Calculated properties

Compound	Space group	Method	Result	lab value
P4O6	P21/m	r²SCAN+rVV10	enthalpy of formation -1.63 eV atom⁻¹	formation enthalpy -1640.1 kJ/mol (derived using P4O10 formation enthalpy of -2983.1 kJ/mol)
zinc-blende GaP	No. 216	the study of doping limits (r²SCAN, against HSE06's band edges)	n-type doping limit below the CBM -0.14 eV; E_F − E_V at the p-type doping limit -0.85 eV	-
CdP2H	No. 20	DFT (r2SCAN)	enthalpy of formation -0.11 eV atom⁻¹	-
tetrarooseveltite (BiAsO4)	-	DFT (r2SCAN)	enthalpy of formation -1.42 eV atom⁻¹	BiAsO4 (phase not stated): formation enthalpy -795.21 kJ/mol (298.15 K)